First-principles data

lead mercury sulfide (PbHg₄S₅) in Imm2, #44 by PBE => lattice constant a 4.294 Å, lattice constant b 22.04 Å, lattice constant c 6.052 Å, density 6.782 g/cm³, mean distance to the nearest neighbour 2.619 Å, shortest distance from S to its first shell of neighbours 2.588 Å